{"formula": "amorphous InGaZnO4 with a low mass density of 4.75 g cm⁻³", "case": "O atom (bonded to 1 In, 1 Ga and 1 Zn at 1.80 to 2.07 Å), defect-free, quenched sample 3", "xc": "r2SCAN with semicore states", "remark": "such values missed their lab check; a learned potential made the glass", "quadrupole coupling C_Q of ¹⁷O [MHz]": 5.72}